DFT results

r2SCAN+rVV10 run on beta-Ga2O3 (010) (clean surface), Cl atom (bonded to 2 Ga of the surface) of reacted SiHCl3 (split into Cl2HSi (on Ga and O) and Cl (on Ga)), at a coverage of 0.73/nm² (remark: the surface is metastable, as it has a lower form; other products may be lower) finished: distance from Cl to the nearest surface Ga atom = 2.27 Å, maximum Cl–Ga bond distance to the substrate = 2.41 Å, z coordinate relative to the highest non-hydrogen atom of the slab without adsorbate = 1.6 Å